crystal	symmetry	case	functional	γ_surf [J/m²]
thorium hafnium oxide Th2HfO6	No. 60	(010) slab	r2SCAN meta-GGA	1.39
Mn2NiSn	F-43m	(210) surface	r2SCAN meta-GGA	1.16